Simulation summary

At the PET-OMat-S (machine-learned potential) level, ordered HfVSi₀.₅Ge₀.₅ (space group I4mm) shows a c44 of 99.05 GPa and a VRH Poisson's ratio of 0.290.

At the HSE12s level, Mg2NiLi (space group Fm-3m) shows a c44 of 36.83 GPa, a VRH Poisson's ratio of 0.279, a polycrystalline longitudinal sound velocity of 5.534 km s⁻¹, an aggregate shear-wave velocity V_S of 3.066 km s⁻¹ and a Debye temperature from elastic wave velocities of 405.2 K.

According to DFT-PBEsol, MnCs₂Br₄ (space group I4/mmm) (fixed Cs₂MnCl₄ cell) has a c44 of -4.79 GPa and a highest spin magnetic moment among all atomic sites of 4.386 μB.

At the MACE-MPA-0 (machine-learned potential) level, Fe₆PtMn (space group P6̄m2) shows a c44 of 35.41 GPa, a VRH Poisson's ratio of 0.322, a polycrystalline longitudinal sound velocity of 4.245 km s⁻¹, an aggregate shear-wave velocity V_S of 2.174 km s⁻¹ and a Debye temperature from elastic wave velocities of 314.3 K.

According to optB88-vdW, Ir₂RuNb (space group P4/mmm) (remark: doubtful: differences from other cells or methods may come from unequal k-meshes, smearings or other settings) has a c44 of 225.9 GPa.

According to PET-MAD-S 1.6 (machine-learned potential), Ti6CuP2 (space group P-62m) has a c44 of 94.31 GPa, a VRH Poisson's ratio of 0.269, a polycrystalline longitudinal sound velocity of 7.059 km s⁻¹, an aggregate shear-wave velocity V_S of 3.967 km s⁻¹ and a Debye temperature from elastic wave velocities of 533.5 K.

According to SevenNet-l3i5 (machine-learned potential), Al₇As₄Sb₃ (space group R3) has a c44 of 22.23 GPa, a VRH Poisson's ratio of 0.319, an empirically estimated Vickers hardness of 3.692 GPa, a polycrystalline longitudinal sound velocity of 4.926 km s⁻¹, an aggregate shear-wave velocity V_S of 2.539 km s⁻¹ and a Debye temperature from elastic wave velocities of 283.2 K.

At the SevenNet-0 (machine-learned potential) level, NiCuRu₄Ta₂ (space group P4/mmm) shows a c44 of 35.12 GPa, a VRH Poisson's ratio of 0.422, a polycrystalline longitudinal sound velocity of 4.823 km s⁻¹, an aggregate shear-wave velocity V_S of 1.767 km s⁻¹ and a Debye temperature from elastic wave velocities of 245.6 K.